Calculated properties

- polar o-phase (Pca21) Hf$_{0.5}$Zr$_{0.5}$O$_2$ (111) layer between two grounded Rh (111) contacts, 6 cation planes thick, ordered alloy, fcc Rh strained to fit the film, abrupt single-domain model, polarization counted from cubic fluorite, with 1/2 F added for each outermost cation at its top interface, polarized away from the top interface: r²SCAN+rVV10 (remark: not checked against measurements) out-of-plane polarization at the film center normalized to the bulk value 101 %
- C dangling bond (backed by three C, a C on a Si site of the top layer) with added O near the interface of SiO2 on the polar faces of 4H-SiC (model 4), 1.1 Å inside 4H-SiC from interface 1, SiO$_2$/4H-SiC on the (0001) Si face: DFT-HSE06 (remark: one site in one model; the site was built around H, so may be tight; a lower structure may be missing; the defect moves or rebonds away from this site; not checked against measurements) energy gain on capture of a free O atom (positive if bound) without change of the charge state 0 4.31 eV, oxygen binding energy referenced to the isolated atom (Fermi energy at the center of the 4H-SiC bandgap, positive if favorable) 4.31 eV
- polar orthorhombic (Pca2_1) ZrO$_2$, Ca on 3.12% of cation sites, compensating O vacancies on 1.56% of O sites, uncompensated O vacancies on 3.12% of O sites, stress-free boundary conditions, one quasirandom Zr$_{31}$CaO$_{61}$ simulation cell, whole-cell polarization switching that swaps polar and spacer layers: HSE06 on r²SCAN+rVV10 geometries (remark: not checked against measurements; an electronic state is unsure) switching barrier E$_b$ 36.5 meV per formula unit
- In-Ga-Zn oxide (amorphous, 2:1:2 metal atomic ratio), O atom (bonded to 3 In and 1 Zn; 3.16 Å from the defect) at interstitial H (charge -1; as H on metal; nearest metals In at 1.8 Å, In at 2.0 Å, Zn at 2.4 Å, Zn at 2.7 Å and In at 3.2 Å): DFT-r2SCAN (remark: such values missed their lab check; a learned potential made the glass; usually not the lowest form at this charge) ¹⁷O quadrupolar coupling constant C_Q 1.59 MHz, asymmetry parameter η of the electric field gradient tensor 0.73
- otherwise clean GaSb(110), reaction AsH2* → AsH* + H* (decomposition of an adsorbed fragment; the group's H moves to a surface Sb atom that is three or more bonds from its site, and its As atom bonds to a surface Ga atom that is two bonds from its site) at two bonded surface atoms (Ga-AsH2 and Sb-H), 1.58 nm² cell: transition-state theory on HSE06-D3(BJ)//r²SCAN+rVV10 (remark: r2SCAN+rVV10 missed its lab check on barriers; the surface rearranged as it relaxed) common logarithm of the reaction rate constant over the barrier (s⁻¹) at T = 400 °C 0.5, common logarithm of the reaction rate constant over the barrier (s⁻¹) at T = 550 °C 2.6, common logarithm of the reaction rate constant over the barrier (s⁻¹) at T = 700 °C 4.1
- reaction IrCp(CO)2* → Ir(cyclo[CCHCHCHCH])(CO)2* + H* on Ir(211) precovered with 5.5 H per nm², slab area 1.82 × 10⁻¹⁴ cm² per cell: harmonic transition-state theory on RPBE//rev-vdW-DF2 (remark: may be too fast, as any rise to the separated fragments isn't counted) log10 of the reactive sticking probability at 300 °C, assuming no blocking by the layer -0.2
- ZrSiO4 (space group I41/amd), Y on Zr's site next to interstitial H, charge 0, atom: O with 1 H at 0.99 Å, 1 Si at 1.70 Å, 1 Zr at 2.33 Å and 1 Y at 2.52 Å, 1.0 Å from the defect: HSE06 ΔSCF on r²SCAN geometries (remark: such values missed their lab check) O 1s XPS chemical shift relative to the defect-free host 2.45 eV
- bare CoSi2(111), ending in a Si-Co-Si trilayer, ordered monolayer of the phosphonic acid C8H19O3P (R-PO(OH)2 → RPO3H* + ½ H2, R = octyl): rev-vdW-DF2 (remark: not checked against measurements; a small difference, which magnifies errors; at one density or more, a packing that reacted further is lower, so the layer may not last; at one density or more, a proton has passed between the heads, so the equation gives their average form; at one density or more, includes a rearrangement of the surface) reaction energy ΔE$_r$ per molecule inserted into the monolayer (from 3.28 to 4.10 molecules/nm², negative if downhill) -2.8 eV
- amorphous SiO$_2$ with 4.1 OH groups/nm², O atom (in CH5OSi; bonded to H and Si; accepting an H bond from O) of the adsorbed product of the step O-SiHMe(OEt)* + H2O → O-SiHMe(OH)* + EtOH (earlier: SiHMe(OEt)2 binds at O-H and loses OEt as EtOH), coverage = 0.69/nm2: r²SCAN ΔSCF on r²SCAN+rVV10 geometries (remark: not checked against measurements; one small patch, and a learned potential made the glass; the surface is metastable, as it has a lower form; the product may have lower forms) shift in O 1s core ionisation energy relative to oxygen attached to 2 H in H$_2$O gas -1.16 eV, initial-state contribution to the oxygen 1s chemical shift from oxygen with 2 bonded hydrogen neighbours in H$_2$O vapour 0.99 eV, final-state contribution to the O 1s core-level shift relative to O bonded to 2 H in gas-phase H$_2$O -2.15 eV
- Sr- and Mo-codoped o-HfO$_2$ (Pca2₁), Sr at 6.25% and Mo at 6.25% of the cation sublattice, stress-free, single Hf$_{28}$Sr$_2$Mo$_2$O$_{64}$ special quasirandom structure, collective polarization reversal through the nonpolar tetragonal intermediate: DFT-PBEsol (remark: the same calculation in r2SCAN+rVV10 missed its lab check; real films switch at far lower fields) ideal coercive field from the steepest point of the switching energy profile, forward 6.9 MV/cm, backward intrinsic coercive field (maximum-slope estimate from the switching path) 9.0 MV/cm
- reaction Mo(CH2CHCH2)Cp(CO)2(g) + 16/3 O3(g) → Mo(s) + 8 CO2(g) + 2 CO(g) + 5 H2(g): optB88-vdW//rev-vdW-DF2 (remark: this method missed its lab check, putting depositions too far uphill) reaction energy from total electronic energies -37.41 eV, ΔG at 200 °C with each gas at 1 bar -43.47 eV, ΔG at 300 °C with each gas at 1 bar -44.59 eV, ΔG at 400 °C with each gas at 1 bar -45.70 eV
- α-Al$_2$O$_3$, platinum incorporated on the aluminum sublattice (Pt$_\text{Al}$), μ$_{tot}$(q = 0) = 1 μB, μ$_{tot}$(q = -1) = 2 μB: HISS (remark: this method missed its lab check) (0/-) CTL above the VBM 5.31 eV, (0/-) CTL below the CBM 4.13 eV